PET-OMat-S (machine-learned potential) run on Nb7Ru [I4/mmm] finished: bulk modulus K = 189 GPa
PET-MAD-S 1.6 (machine-learned potential) run on Na₂TiF₆ [P-31m], using the Na₂ZrF₆ cell parameters finished: bulk modulus K = 30 GPa
PET-OMat-S (machine-learned potential) run on Mg₃Cu₃Sb₄ [P-43m] finished: bulk modulus K = 51 GPa
HSE run on Nb₂Co₂GaBi [I-42d] finished: bulk modulus K = 172 GPa
PET-MAD-S 1.6 (machine-learned potential) run on Ca₃Mg₆Sb₂NAs₃ [P31m] finished: bulk modulus K = 43 GPa
GGA-PBEsol run on FeIr₂Ga₃ [P4/mmm], using the FeCo₂Ga₃ cell parameters finished: bulk modulus K = 406 GPa
r²SCAN run on B₂AsSb [R3m] finished: bulk modulus K = 118 GPa
DFT-LDA run on PdAl2 [Fm-3m] finished: bulk modulus K = 126 GPa
PET-OMAD-S (machine-learned potential) run on Ag2CdGeSSe3 [Amm2] finished: bulk modulus K = 56 GPa
MACE-MPA-0 (machine-learned potential) run on Mn₂Fe₅Ni [P4mm] finished: bulk modulus K = 130 GPa
GGA-PBEsol run on SrLiSeF [P4/nmm] finished: bulk modulus K = 50 GPa
GGA-PBEsol run on HfZr₄Hg [P4/mmm], using the HfZr₄Zn cell parameters finished: bulk modulus K = 122 GPa
GGA-PBEsol run on Rb₂AgCuTe₂ [P-6m2], using the K₂AgCuTe₂ cell parameters finished: bulk modulus K = 38 GPa
PET-OMat-S+D3(BJ) (machine-learned potential) run on LiTaI₆ [C2/m] finished: bulk modulus K = 12 GPa
r²SCAN run on BaPtO₃ [Cmcm] finished: bulk modulus K = 154 GPa
MACE-MPA-0 (machine-learned potential) run on La₂Si₂O₇ [Fd-3m] finished: bulk modulus K = 196 GPa
MACE-MPA-0 (machine-learned potential) run on Ge₂SnO₄ [C2/m] finished: bulk modulus K = 58 GPa
MACE-MPA-0 (machine-learned potential) run on Ni₂CuAl₄ [R-3m] finished: bulk modulus K = 89 GPa
PET-MAD-S 1.6+D3(BJ) (machine-learned potential) run on GeBiSe [C2/m] finished: bulk modulus K = 21 GPa
r²SCAN run on MgYCu₂ [Fm-3m] finished: bulk modulus K = 75 GPa
PET-OMat-S (machine-learned potential) run on Sc₆MgZnN₂ [R32] (remark: doubtful) finished: bulk modulus K = 94 GPa
EAM (force field) run on ZrPt6Ag [Amm2] finished: bulk modulus K = 191 GPa
rVV10 run on C₉H₁₀As₂ [P2₁] finished: bulk modulus K = 10 GPa
MACE-MPA-0 (machine-learned potential) run on Ta₄Pt₃ [P6/mmm] finished: bulk modulus K = 258 GPa